Simulation summary

Compound; System; Method; Remark; Principal ³⁵Cl hyperfine value (smallest in size) [MHz]; Principal ³⁵Cl hyperfine value (middle in size) [MHz]; Principal ³⁵Cl hyperfine value (largest in size) [MHz]
monoclinic ZrO2; substitutional carbon impurity at the oxygen site neighboring a substitutional chlorine impurity at the oxygen site, charge -2, spin 1/2, on the O site with 4 Zr at a mean 2.21 Å and the O site with 3 Zr at a mean 2.09 Å, about C1 symmetry, nucleus: Cl with 3 Zr at 2.41 to 2.64 Å, 2 O at 2.63 to 2.69 Å and 1 C at 2.72 Å, part of the defect, 2.41 Å from the atom with the most spin; HSE06; "the isotropic part lacks core polarization; in a test radical the isotropic part was over 25% off the all-electron value"; -2.21; -2.87; -3.77
alpha-Al2O3; substitutional chlorine impurity at the oxygen site neighboring a substitutional zinc impurity at the aluminum site, charge +1, spin 1/2, about C1 symmetry, nucleus: Cl with 3 Al at 2.14 to 2.25 Å and 1 Zn at 2.41 Å, part of the defect, 2.7 Å from the atom with the most spin; HSE06; "the isotropic part lacks core polarization; in a test radical the isotropic part was over 25% off the all-electron value"; -1.23; -1.27; 5.26